Q: What does RPBE + dilute-defect thermodynamics give for an added Al atom in Al3Ni [Pnma] (having taken the site of one Ni, which it pushed off) (remark: not checked against measurements)?
A: The effective formation energy at low temperature (stoichiometric crystal) is 1.90 eV.

Q: What does ωB97X-D3(BJ) give for gaseous Ni(Me-amd)2⁺ (doublet, cation of: bis(N,N'-dimethylacetamidinato)nickel)?
A: The zero-point energy is 7.205 eV.

Task: estimate the DFT (r2SCAN) result for an O atom (bonded to 4 Zn; 3.09 Å from the defect) at interstitial H (charge -1; as H on metal; nearest metals Zn at 1.6 Å, Zn at 1.6 Å, Zn at 2.8 Å, Zn at 2.9 Å and Zn at 3.2 Å) in amorphous Ga-Zn-O with Ga:Zn = 1:5 (remark: not checked against measurements; a learned potential made the glass; usually not the lowest form at this charge; includes a lasting rearrangement of the glass; without the cell's charged background, about 0.2 eV higher per unit of positive charge; with the core hole its sign may differ).
Answer: initial-state O 1s binding-energy shift (relative to its element's mean in the defect-free film) 0.43 eV and initial-state O 1s binding-energy shift (relative to the same atom without the defect) 0.05 eV

Task: estimate the PBEsol on r²SCAN geometries result for Si_i in amorphous Pd80Si20 (relaxed from the largest voids, site-averaged) (remark: not checked against measurements; a learned potential made the glass; some hops end in hardly any well).
Answer: solution energy at the easiest hop's saddle (against bulk Si) -0.80 eV

Task: estimate the CCSD(T)//ωB97X-D3(BJ) result for the gas-phase dissociative ionization e⁻ + GaBr3(NCMe) → GaBr3⁺ + MeCN + 2 e⁻ (NCMe: acetonitrile) (remark: not checked against measurements).
Answer: thermochemical threshold energy at 0 K 11.31 eV

Task: estimate the ωB97M-V/C-PCM//B3LYP-D4 result for the aqueous cleavage of the Si-Sb bond of SiF3-SbH2 (a cluster model of antimony-doped silicon) by OH⁻ (3 further explicit waters, etchant at 1 mol/L, associative path) (remark: this method missed its lab check; the change with temperature is unreliable).
Answer: log10 of the Eyring rate per bond in s⁻¹ (80 °C, 1 mol/L of etchant) 5.0

Task: estimate the DFT (r2SCAN) result for the La–N complex (LaZr–NO) in monoclinic ZrO2 (O site (4 × Zr, 2.15–2.27 Å), q = 0) (remark: such values missed their lab check).
Answer: initial-state O 1s binding-energy shift from the perfect crystal (one atom 2.4 Å from the defect's centre, the lower in value of 2 sorts there) -0.21 eV, initial-state O 1s binding-energy shift from the perfect crystal (one atom 2.4 Å from the defect's centre, the higher in value of 2 sorts there) -0.05 eV, initial-state O 1s binding-energy shift from the perfect crystal (one atom 2.7 Å from the defect's centre) 1.98 eV, initial-state O 1s binding-energy shift from the perfect crystal (one atom 2.9 Å from the defect's centre) -0.27 eV, initial-state O 1s binding-energy shift from the perfect crystal (one atom 3.0 Å from the defect's centre) -0.28 eV and initial-state O 1s binding-energy shift from the perfect crystal (one atom 3.1 Å from the defect's centre) -0.01 eV

Q: What does PBEsol ΔSCF on r²SCAN geometries give for Mg on Ga's site next to Sc on Ga's site in wurtzite GaN [P63mc] (charge -1, atom: N with 2 Ga at 1.90 Å, 1 Mg at 2.03 Å and 1 Sc at 2.03 Å, 2.0 Å from the defect) (remark: such values missed their lab check)?
A: The core-level N 1s binding-energy shift (relative to the perfect crystal) is -1.35 eV.